When Re4W2Ta in I4mm, tetragonal is calculated with r2SCAN, the cell length a is 3.143 Å, the c-axis length is 22.08 Å, the ρ is 19.70 g/cm3, the average nearest-neighbour interatomic distance is 2.696 Å and the mean Ta–neighbor distance (8 nearest neighbors) is 2.754 Å.

We ran r2SCAN on tungsten replacing tantalum in Ba2AlTaO6 (barium aluminum tantalate) in Fm-3m, cubic (1/4 substitution) and found that its cell length a is 7.965 Å, its average distance from the dopant site to its 6 nearest neighbors is 1.996 Å and its relative variation of the volume per atom is -0.337 %.